Q: What does r²SCAN ΔSCF on r²SCAN+rVV10 geometries give for a surface Hf atom (bonded to 6 O, and to Cl of the adsorbate; 1.8 Å below the adsorbate-free surface's top heavy atom; one of 2 alike) beside intact adsorbed SiCl4 on hydroxylated monoclinic HfO2(-111), with 2.3 terminal OH and 2.3 bridging OH per nm² (coverage 0.76 per nm²) (remark: its lab check passed, but had no case like this; its calibration, in a metal, may not carry over; at best metastable, as a reacted form is lower; less sure for a transition metal in a compound)?
A: The Hf 4f7/2 binding energy (referenced to the vacuum level of the adsorbate-free surface, calibrated to one measured line) is 21.39 eV.